Computed values

1. HfZr2GeO8 (space group Cm, monoclinic): PBE theoretical density 5.720 g cm⁻³, mean nearest-neighbour (NN) spacing 1.996 Å, unit cell dimension a 11.20 Å, lattice parameter b 3.967 Å, lattice parameter c 7.846 Å, β angle of the conventional unit cell 110.7 °
2. AuZn (space group P6_3/mmc, hexagonal): PBEsol theoretical density 12.05 g cm⁻³, mean nearest-neighbour (NN) spacing 2.642 Å, unit cell dimension a 3.939 Å, lattice parameter c 5.379 Å, Zn-site bond length averaged over the 6 nearest neighbours 2.642 Å
3. ZrGeSiO6 (space group P2): PBE theoretical density 2.856 g cm⁻³, mean nearest-neighbour (NN) spacing 1.708 Å, unit cell dimension a 5.358 Å, lattice parameter b 6.167 Å, lattice parameter c 5.690 Å, β angle of the conventional unit cell 117.1 °
4. SnSeTe (space group P3m1, trigonal): PBE+D3(BJ) theoretical density 6.635 g cm⁻³, mean nearest-neighbour (NN) spacing 2.891 Å, unit cell dimension a 4.116 Å, lattice parameter c 5.548 Å, Sn-site bond length averaged over the 6 nearest neighbours 2.911 Å